Simulation summary

Within r2SCAN ΔSCF, Co substituting for Ga in monoclinic Ga2O3 (charge 0, on the Ga site with 6 O at 1.94 to 2.07 Å, atom: Ga with 4 O at 1.84 to 1.88 Å, 3.4 Å from the defect) (remark: such values missed their lab check, which had only other elements; the ground state's spin is unsure) is found to have a ΔEB(Ga 2p) relative to the same site in the perfect lattice of 0.02 eV, a Ga 2p BE shift referenced to the mean over Ga sites in the pristine host of 0.06 eV, a Ga 2p initial-state CLS vs. the equivalent site in defect-free bulk of 0.05 eV and a final-state term of the Ga 2p CLS (referenced to the equivalent site in the defect-free bulk) of -0.03 eV.
inward diffusion of H at the Al-terminated θ-CuAl2(001) surface (1.4 H atoms/nm², from its most stable site on the surface to that up to 2.15 Å deep) was studied in BEEF-vdW on rescaled rev-vdW-DF2 geometries (remark: not checked against measurements), where its overall energy barrier without zero-point correction equals 0.97 eV.